Calculated properties

formula	space group	method	result
Nb2Se2IBr	Imm2, No. 44	r2SCAN+rVV10	first-neighbor distance r(Nb–Se) 2.50 Å; first-neighbor distance r(Nb–Br) 2.83 Å; first-neighbor distance r(Nb–I) 3.01 Å
NaSi2P3	C2, No. 5	DFT-r2SCAN	first-neighbor distance r(Si–P) 2.22 Å; first-neighbor distance r(Na–P) 2.94 Å
W-Ni-Pt compound W2Ni3Pt4	C2/m, No. 12	DFT-r2SCAN	first-neighbor distance r(W–Ni) 2.55 Å; first-neighbor distance r(Ni–Pt) 2.58 Å
Ca-Ni-Ga compound CaNi4Ga8	I4/mmm, No. 139	DFT-r2SCAN	first-neighbor distance r(Ni–Ga) 2.49 Å; first-neighbor distance r(Ca–Ga) 2.91 Å
radium magnesium hydride (RaMg2H6)	P4/mmm, No. 123	DFT-r2SCAN	first-neighbor distance r(Mg–H) 1.80 Å; first-neighbor distance r(Ra–H) 2.78 Å
Ti-Pd-Cu compound TiPd2Cu	I4/mmm, No. 139	DFT-r2SCAN	first-neighbor distance r(Pd–Cu) 2.69 Å; first-neighbor distance r(Ti–Pd) 2.69 Å
strontium magnesium platinum silicide (SrMgPt2Si2)	P-3m1, No. 164	DFT-r2SCAN	first-neighbor distance r(Pt–Si) 2.45 Å; first-neighbor distance r(Mg–Pt) 2.79 Å; first-neighbor distance r(Sr–Si) 3.36 Å
Sc-Be compound ScBe5	P6/mmm, No. 191	DFT-r2SCAN	nearest-neighbour spacing d(Be–Be) 2.19 Å; first-neighbor distance r(Sc–Be) 2.62 Å
palladium gold arsenide (Pd6AuAs)	C2/m, No. 12	DFT-r2SCAN	first-neighbor distance r(Pd–As) 2.42 Å; first-neighbor distance r(Pd–Au) 2.62 Å
francium lithium tungsten oxide (FrLiWO4)	I-4, No. 82	r2SCAN+U	first-neighbor distance r(W–O) 1.78 Å; first-neighbor distance r(Li–O) 1.91 Å; first-neighbor distance r(Fr–O) 3.30 Å
C9H10CuN6O	P-1, No. 2	r2SCAN+rVV10	first-neighbor distance r(C–H) 1.08 Å; nearest-neighbour spacing d(N–N) 1.15 Å; first-neighbor distance r(C–O) 1.28 Å; first-neighbor distance r(C–N) 1.30 Å; first-neighbor distance r(Cu–N) 1.92 Å
Mg-Hf-Ni compound MgHf3Ni8	R3m, No. 160	DFT-r2SCAN	nearest-neighbour spacing d(Ni–Ni) 2.39 Å; first-neighbor distance r(Hf–Ni) 2.76 Å; first-neighbor distance r(Mg–Ni) 2.79 Å
Ca2Co2Ge2C	C2/m, No. 12	DFT-r2SCAN	first-neighbor distance r(Co–C) 1.73 Å; first-neighbor distance r(Co–Ge) 2.36 Å; first-neighbor distance r(Ca–C) 2.64 Å
K2MoO2(PO4)	Fmm2, No. 42	r2SCAN+U	first-neighbor distance r(P–O) 1.54 Å; first-neighbor distance r(Mo–O) 1.76 Å; first-neighbor distance r(K–O) 2.62 Å
Sr3Pt7Au2	R-3m	DFT-r2SCAN	nearest-neighbour spacing d(Pt–Pt) 2.73 Å; first-neighbor distance r(Pt–Au) 2.77 Å; first-neighbor distance r(Sr–Pt) 3.15 Å; first-neighbor distance r(Sr–Au) 3.18 Å
lithium actinium molybdenum oxide (LiAc2MoO6)	P21/c, No. 14	r2SCAN+U	first-neighbor distance r(Mo–O) 1.93 Å; first-neighbor distance r(Li–O) 2.10 Å; first-neighbor distance r(Ac–O) 2.51 Å
K2Pb(BO3)2	R-3m	DFT-r2SCAN	first-neighbor distance r(B–O) 1.38 Å; first-neighbor distance r(Pb–O) 2.15 Å; first-neighbor distance r(K–O) 2.81 Å
Sr3Al3Ge2SbO14	P321	DFT-r2SCAN	first-neighbor distance r(Ge–O) 1.72 Å; first-neighbor distance r(Al–O) 1.76 Å; first-neighbor distance r(Sb–O) 1.98 Å; first-neighbor distance r(Sr–O) 2.53 Å
NaBiGeO4	Pnma, No. 62	DFT-r2SCAN	first-neighbor distance r(Ge–O) 1.73 Å; first-neighbor distance r(Bi–O) 2.28 Å; first-neighbor distance r(Na–O) 2.37 Å
Pd-Pt-Cu compound Pd3Pt2Cu3	Immm, No. 71	DFT-r2SCAN	first-neighbor distance r(Pd–Cu) 2.62 Å; first-neighbor distance r(Pt–Cu) 2.66 Å
Mg-Pd-Ga compound Mg2Pd3Ga2	C2/m, No. 12	DFT-r2SCAN	first-neighbor distance r(Pd–Ga) 2.49 Å; first-neighbor distance r(Mg–Pd) 2.67 Å
Nd4Mg3Co2	P2/m	DFT-r2SCAN	nearest-neighbour spacing d(Co–Co) 2.34 Å; first-neighbor distance r(Nd–Co) 2.82 Å; first-neighbor distance r(Mg–Co) 3.13 Å; nearest-neighbour spacing d(Mg–Mg) 3.16 Å
Cs2NiAtO6	C2/m, No. 12	r2SCAN+U	first-neighbor distance r(Ni–O) 1.91 Å; first-neighbor distance r(At–O) 1.97 Å; first-neighbor distance r(Cs–O) 3.19 Å
Mn3FeNi12	P4/mmm	DFT-r2SCAN	first-neighbor distance r(Fe–Ni) 2.47 Å; nearest-neighbour spacing d(Ni–Ni) 2.47 Å; first-neighbor distance r(Mn–Ni) 2.50 Å